Computed values

solid Ru(C11H16)(acac)2 (C11H16 has SMILES CC1=CCC2CC1CC=C2C) (molecular crystal, space group C2/c, 4 formula units per primitive cell) was studied in PBE0-D4//rev-vdW-DF2 (remark: the same calculation in rev-vdW-DF2 missed its lab check on differences between like compounds), where its electronic sublimation energy (no vibrational corrections) equals 109.4 kJ mol⁻¹, its ΔH$_{sub}$(298 K) estimated as ΔE$_{static}$ − 2RT equals 104.4 kJ mol⁻¹ and its D4 contribution to ΔE$_{sub}$ (static) equals 132.6 kJ mol⁻¹.

Within RPBE, a 4-atom Al cluster on bare β-Mo2N(001) (lowest form found, unreacted with the surface) (remark: the same calculation in r2SCAN+rVV10 missed its lab check) is found to have a per-atom dissociation energy of the supported cluster into isolated adatoms of 0.21 eV, a dissociation energy for loss of one atom as an isolated adatom of 0.27 eV, a formation energy per atom with respect to bulk metal of -0.27 eV, a binding energy per atom relative to free atoms (positive = bound) of 3.43 eV and an E$_{frag}$ (2 + 2 atoms, fragments adsorbed) of 0.62 eV.

solid Rh(C8H8)(C5H5) (C8H8 has SMILES C1=CC=CC=CC=C1) (molecular crystal, space group P21/c, 4 formula units per primitive cell, hypothetical packing copied from the Co analogue) was studied in PBE0-D4//rev-vdW-DF2 (remark: the same calculation in rev-vdW-DF2 missed its lab check on differences between like compounds), where its electronic sublimation energy (no vibrational corrections) equals 95.1 kJ mol⁻¹, its ΔH$_{sub}$(298 K) estimated as ΔE$_{static}$ − 2RT equals 90.1 kJ mol⁻¹ and its D4 contribution to ΔE$_{sub}$ (static) equals 100.5 kJ mol⁻¹.

initially clean amorphous HfO$_2$ after adsorption of 10.0 HBr/nm² (1.20 nm² cell) was studied in r2SCAN+rVV10 (remark: a rebuilt layer, which a real surface needn't reach; from a provisional projection; one patch of a glass that a learned potential made), where its mean ICOHP per H-O bond, added H with 1 O neighbors equals -8.51 eV and its ICOBI-derived mean bond order of H–O bonds formed by added H having 1 O in the first coordination shell equals 0.69.

Within r²SCAN, an O atom (bonded to 4 Zn at 1.94 to 2.08 Å) in In-Zn-O in the amorphous phase (In:Zn at. ratio 1:3) (defect-free, quenched sample 1) (remark: such values missed their lab check; a learned potential made the glass; the sign means little, as η is near 1) is found to have an oxygen-17 quadrupolar coupling C_Q of 1.38 MHz and a η$_Q$ of 0.98.

Within PBE0-D3(BJ), the gas-phase reaction As(NEt2)3 → As(NHEt)(NEt2)2 + C2H4 is found to have an absolute wavenumber of the transition state's imaginary normal mode of 706 cm⁻¹, a C-H distance of the breaking bond at the TS of 1.758 Å, a N-C distance of the breaking bond at the TS of 1.545 Å and a forming N-H bond length in the transition state of 1.120 Å.

An unsupported 0.61-nm-thick nanosheet with (111) faces, made of CoSi$_2$ (Fm$\bar{3}$m) (6 atomic layers, both faces Si-terminated and cut 0.77 Å above the next Co layer, with 8.2 O atoms/nm² adsorbed in an ordered layer on the top face, 300 K, current along [10-1], by projection on atomic spheres) was studied in r²SCAN, where its fraction of the ballistic conductance carried by layer 6 from the top (Si) equals 6.9 %.

Within CCSD(T)//ωB97X-D3(BJ), the gas-phase reaction e + Zr(O)H$_2$ → ZrH$_2$ + O⁺ + 2e (remark: not checked against measurements; a large triples correction) is found to have a 0 K thermochemical limit for the reaction of 21.59 eV.

The reaction Si-C + H2S → Si-SH + H-C of one molecule with one Si-C bond in amorphous hydrogenated silicon carbonitride (a-SiCN:H) containing 39 at.% hydrogen (Si$_{36}$N$_{22}$C$_{28}$H$_{54}$ model) (at one 1.85 Å bond picked as typical, with the attacked Si bonded to 1 H, 1 N and 2 C, and the leaving C to 1 H and 3 Si at angles of 106°, 110° and 116° to the bond) was studied in PBE0-D3(BJ) on r2SCAN+rVV10 geometries (remark: not checked against measurements; the glass is a bond-switching model), where its energy of the pre-reaction complex relative to the gas-phase molecule and the bare glass equals -0.31 eV.

Within RPBE//r2SCAN+rVV10, the reaction Hf(NEtMe)4 → Hf(NEtMe)3* + NEtMe* (dissociative adsorption) on m-ZrO$_2$($\bar{1}$11) (clean) (1.33 nm² cell) (remark: r2SCAN+rVV10 missed its lab check on barriers; a lower path may exist; a more strongly bound state lies off this path; crowded by its periodic images) is found to have an activation barrier from the adsorbed state of 0.72 eV and an energetic span δE, max(E$_j$ − E$_i$) with state j after state i of 1.34 eV.

Within RPBE//rev-vdW-DF2, the reaction Zr(cyclo[CCHCHCHCH])(N(CH3)2)3* → Zr(N(CH3)2)3* + cyclo[CCHCHCHCH]* on Si-terminated ZrSi2(021) (axes c < a < b) (remark: this method puts whole depositions too far uphill) is found to have an energy of reaction with all species adsorbed separately of -0.07 eV.

Substitutional Y in C (Fd$\bar{3}$m) (in its lowest form at each charge) was studied in HSE06, where its E(0/1-) - E$_{VBM}$ equals 2.38 eV, its d(E$_T$ − E$_V$)/dp, 0/-1 level equals 3 meV/GPa and its pressure dependence of the (0/-1) level depth below E$_C$, d(E$_C$ − E$_T$)/dP equals 3 meV/GPa.

Within HISS, regular O atom near the a-Al$_2$O$_3$/a-InGa$_3$Zn$_2$O$_8$ interface (0.4 Å into the amorphous Al2O3 from interface 2, total charge +1, reaction: O-H → H on another O, sought towards the channel's middle) (remark: one path at one site in one model; not checked against measurements) is found to have a reverse reaction barrier of 0.96 eV.

Bi substituting for Al in 2H-AlN (neutral, 1e20 defects/cm³) was studied in PBEsol (partly with r2SCAN force constants) + T-matrix and Boltzmann transport (remark: the same calculation in r2SCAN missed its lab check), where its mean defect scattering rate of 2 THz phonons equals 420 ns⁻¹, its mean defect scattering rate of 3 THz phonons equals 110 ns⁻¹, its mean defect scattering rate of 4 THz phonons equals 66 ns⁻¹, its mean defect scattering rate of 6 THz phonons equals 92 ns⁻¹, its mean defect scattering rate of 8 THz phonons equals 130 ns⁻¹ and its mean defect scattering rate of 12 THz phonons equals 110 ns⁻¹.

gaseous BHMe2 (name: dimethylborane) was studied in binary-encounter-Bethe (BEB) theory on Hartree-Fock orbitals with an ωB97M-V threshold (remark: not checked against measurements), where its total electron-impact ionization cross section Q$_{ion}$(12 eV) equals 0.0815 Å², its total electron-impact ionization cross section Q$_{ion}$(15 eV) equals 0.688 Å², its total electron-impact ionization cross section Q$_{ion}$(20 eV) equals 2.65 Å², its total electron-impact ionization cross section Q$_{ion}$(30 eV) equals 5.50 Å², its total electron-impact ionization cross section Q$_{ion}$(50 eV) equals 7.78 Å² and its total electron-impact ionization cross section Q$_{ion}$(70 eV) equals 8.23 Å².

Within CCSD(T)//PBE0-D3(BJ), the gas-phase reaction SI2 → SI + I (remark: not checked against measurements; spin-orbit coupling is treated only roughly) is found to have a bond dissociation enthalpy (BDE) at 298 K of 148.6 kJ mol⁻¹.

atomic Ni adsorbed on Ni/Si-terminated NiSi(111) precovered with 13.0 Si per nm² (1.16 nm² cell) was studied in rev-vdW-DF2, where its d$_{min}$(Ni–Si), adsorbate Ni to surface Si equals 2.27 Å and its shortest adsorbate-surface Ni-Ni bond length equals 2.59 Å.

the reaction Cu(dmap)2* → Cu(dmap)* + dmap* on Cu(111) (dmap: 1-dimethylamino-2-propoxide) was studied in r2SCAN+rVV10//rev-vdW-DF2 (remark: the same calculation in rev-vdW-DF2 missed its lab check; the saddle has no imaginary mode on a rigid slab), where its forward barrier E$_a$,fwd, referenced to the adsorbed reactant equals 0.14 eV and its transition-state energy referenced to the vapor-phase reactant equals -2.50 eV.

Within HSE06, the complex formed by a missing Ga atom and H at an interstitial site in InGaZnO$_4$ (P2/m) (Ga and Zn ordered in rows, charge -1, spin 1/2, about C1 symmetry, nucleus: O with 1 Ga at 1.89 Å and 1 Zn at 2.00 Å, with the most spin) (remark: this charge is never the stable one) is found to have a N$_p$↑ − N$_p$↓ in the atom's PAW sphere of 0.650 electrons.

a neutral F atom interacting with a neutral Kr atom in vacuum (lowest electronic state found, relative to the separate atoms) was studied in scalar-relativistic PBE0 (remark: not checked against measurements), where its interatomic potential at 0.15 Å equals 10735.3 eV, its interatomic potential at 0.2 Å equals 6246.9 eV, its interatomic potential at 0.25 Å equals 3997.8 eV, its interatomic potential at 0.3 Å equals 2634.0 eV, its interatomic potential at 0.35 Å equals 1792.6 eV and its interatomic potential at 0.4 Å equals 1259.4 eV.

Within scalar-relativistic PBE0, an isolated pair of neutral Ne and K atoms (lowest electronic state found, classical scattering by the repulsive part of the potential, by centre-of-mass energy) (remark: not checked against measurements) is found to have a transport cross section at 100 eV of 2.60 Å², a transport cross section at 300 eV of 1.38 Å², a transport cross section at 1000 eV of 0.642 Å² and a transport cross section at 3000 eV of 0.257 Å².

Within HSE06 on r2SCAN geometries, an O atom (bonded to 3 In and 1 Zn; 3.19 Å from the defect) at an O vacancy holding two H (charge 0; as two H on metals; the missing O was bonded to 1 In, 1 Ga and 2 Zn; nearest metals Zn at 2.0 Å, Zn at 2.0 Å, Ga at 2.5 Å, In at 2.8 Å and Zn at 3.1 Å) in amorphous mixed oxide of indium, gallium and zinc in the atomic proportions 2:1:2 (remark: such values missed their lab check; a learned potential made the glass; includes a lasting rearrangement of the glass; the sign means little, as η is near 1) is found to have an oxygen-17 quadrupolar coupling C_Q of -3.85 MHz.

Within ωB97M-V//ωB97X-D3(BJ), the gas-phase dissociative ionization e⁻ + Ru(C6H6)(chd) → Ru(C6H6) + chd⁺ + 2 e⁻ (chd: 1,3-cyclohexadiene) (remark: not checked against measurements; the double hybrid and the other functionals disagree) is found to have a 0 K thermochemical limit for the reaction of 11.31 eV.

Within r2SCAN+rVV10, Ca-doped tetragonal (P42/nmc) Hf$_{0.5}$Zr$_{0.5}$O$_2$ with Ca on 3.12% of cation sites and compensating vacancies on 1.56% of O sites (clamped to the polar phase's (001) plane at -1% biaxial strain, in its own lowest orientation, one quasi-random Zr16Hf15CaO63 cell) (remark: not checked against measurements) is found to have a mean electronic dielectric constant of 4.88.